According to r2SCAN (on a learned potential's structures, which DFT didn't relax again where its forces were small, with any size correction from that potential's own relaxations), TbB3O6 (C2/c) (remark: here with no correction for the supercell's size) has a 3D percolation barrier for interstitial H migration of 1.24 eV.
At the r2SCAN meta-GGA level, Y12PdBi6Se5 (C2/m) shows a formation energy of -1.44 eV per atom.